DFT results

When AlBNP (space group P3m1, trigonal) (+0.75% (0001) biaxial strain) is calculated with PET-OMAD-S (machine-learned potential), the ΔE vs. the undeformed cell is 1.574 meV per atom and the average in-plane normal stress (+ tensile, − compressive) is 2.901 GPa.

We ran PET-MAD-S 1.6 (machine-learned potential) on zinc-blende InN (uniaxially strained by +2% along [110]) and found that its ΔE vs. the undeformed cell is 2.535 meV per atom and its uniaxial stress (tension positive) is 2.673 GPa.

We ran LDA on ordered K$_{0.4}$Li$_{0.6}$I (space group C2/m, monoclinic) (shear strain of +5.4% between the [001] and [010] directions) and found that its ΔE vs. the undeformed cell is 2.858 meV per atom and its shear stress is 0.538 GPa.

We ran r2SCAN on stannite Cu2CdGeSe4 (space group I-42m) (-3.6% biaxial strain in the (001) plane, other dimensions held) and found that its ΔE vs. the undeformed cell is 29.28 meV per atom and its average in-plane normal stress (+ tensile, − compressive) is -6.131 GPa.

We ran PET-OMat-S+D3(BJ) (machine-learned potential) on kesterite Cu$_2$ZnSnS$_4$ (uniaxially strained by -3% along [001]) and found that its ΔE vs. the undeformed cell is 2.301 meV per atom and its uniaxial stress (tension positive) is -1.201 GPa.

We ran PET-OMAD-S (machine-learned potential) on In$_2$Ga$_3$As$_2$Sb$_3$ (space group R3m, rhombohedral) (-1% (10-10) biaxial strain) and found that its ΔE vs. the undeformed cell is 1.726 meV per atom and its average in-plane normal stress (+ tensile, − compressive) is -0.963 GPa.

We ran WC on Pb4Cd2Se5Te (space group P-3m1) (+0.75% biaxial strain in the (0001) plane) and found that its ΔE vs. the undeformed cell is 0.740 meV per atom and its average in-plane normal stress (+ tensile, − compressive) is 0.590 GPa.

We ran PET-OMat-S (machine-learned potential) on chalcopyrite CdGeP$_2$ (-1% (001) biaxial strain) and found that its ΔE vs. the undeformed cell is 1.289 meV per atom and its average in-plane normal stress (+ tensile, − compressive) is -0.923 GPa.

When Ta2Pb (space group I4/mmm) (-2.4% biaxial strain in the (110) plane) is calculated with MACE-MPA-0 (machine-learned potential), the ΔE vs. the undeformed cell is 26.23 meV per atom and the average in-plane normal stress (+ tensile, − compressive) is -9.825 GPa.

We ran r2SCAN on Li4Se3S (space group P3m1) (+3.6% shear strain between [0001] and [11-20]) and found that its ΔE vs. the undeformed cell is 0.509 meV per atom and its shear stress is 0.268 GPa.

We ran PET-OMat-S (machine-learned potential) on Sc$_2$NiAs (space group Amm2, orthorhombic) ((001) in-plane biaxial strain of -3%, no out-of-plane cell relaxation) and found that its ΔE vs. the undeformed cell is 26.65 meV per atom and its average in-plane normal stress (+ tensile, − compressive) is -8.374 GPa.

We ran AM05 on NaLuS2 (space group R-3m) (-3% biaxial strain in the (0001) plane) and found that its ΔE vs. the undeformed cell is 16.18 meV per atom and its average in-plane normal stress (+ tensile, − compressive) is -4.134 GPa.

When Cs5H3F2 (space group C2/m) (+2.4% biaxial strain in the (001) plane) is calculated with LDA, the ΔE vs. the undeformed cell is 3.557 meV per atom and the average in-plane normal stress (+ tensile, − compressive) is 0.887 GPa.

We ran PBEsol on PbCd$_2$SeTe$_2$ (space group Cm, monoclinic) (uniaxially strained by -1.5% along [010]) and found that its ΔE vs. the undeformed cell is 0.776 meV per atom and its uniaxial stress (tension positive) is -0.470 GPa.

When InAlMo$_2$O$_8$ (space group P-3m1, trigonal) ((0001) in-plane biaxial strain of +1%, no out-of-plane cell relaxation) is calculated with PBEsol, the ΔE vs. the undeformed cell is 1.862 meV per atom and the average in-plane normal stress (+ tensile, − compressive) is 1.825 GPa.

When Y$_2$O$_2$BrI (space group P4mm, tetragonal) (shear strain of +6.75% between the [110] and [001] directions) is calculated with MACE-MPA-0+D3(BJ) (machine-learned potential) (remark: doubtful: it relaxed to a cell whose proportions differ from the given one's by over 8%), the ΔE vs. the undeformed cell is 9.604 meV per atom and the shear stress is 2.213 GPa.

We ran PET-OMat-S (machine-learned potential) on alpha-CuInSe$_2$ ((110) in-plane biaxial strain of +2.4%, no out-of-plane cell relaxation) and found that its ΔE vs. the undeformed cell is 10.92 meV per atom and its average in-plane normal stress (+ tensile, − compressive) is 2.698 GPa.

We ran Tersoff (force field) on wurtzite ZnO (space group P63mc) (+1.5% shear strain between [0001] and [11-20]) and found that its ΔE vs. the undeformed cell is 0.359 meV per atom and its shear stress is 0.630 GPa.

When RbKLi$_2$Se$_2$ (space group P4mm, tetragonal) ((110) in-plane biaxial strain of +3%, no out-of-plane cell relaxation) is calculated with PBEsol+D3(BJ), the ΔE vs. the undeformed cell is 8.943 meV per atom and the average in-plane normal stress (+ tensile, − compressive) is 1.875 GPa.

When α-Sn (space group Fd-3m) (+3% biaxial strain in the (001) plane) is calculated with GFN1-xTB (tight binding), the ΔE vs. the undeformed cell is 11.07 meV per atom and the average in-plane normal stress (+ tensile, − compressive) is 1.679 GPa.

When Al$_2$BAs$_3$ (space group Imm2, orthorhombic) (+1% (100) biaxial strain) is calculated with r2SCAN, the ΔE vs. the undeformed cell is 2.664 meV per atom and the average in-plane normal stress (+ tensile, − compressive) is 2.142 GPa.

We ran mBEEF on CdSnAs$_2$ (space group P-4m2, tetragonal) ((001) in-plane biaxial strain of +2.4%, no out-of-plane cell relaxation) and found that its ΔE vs. the undeformed cell is 10.25 meV per atom and its average in-plane normal stress (+ tensile, − compressive) is 2.562 GPa.

We ran PBEsol on zinc-blende HgTe (+2.4% (001) biaxial strain) and found that its ΔE vs. the undeformed cell is 4.348 meV per atom and its average in-plane normal stress (+ tensile, − compressive) is 0.851 GPa.

We ran WC on Na3AuO (space group Pm-3m) (+2% biaxial strain in the (001) plane) and found that its ΔE vs. the undeformed cell is 4.070 meV per atom and its average in-plane normal stress (+ tensile, − compressive) is 1.677 GPa.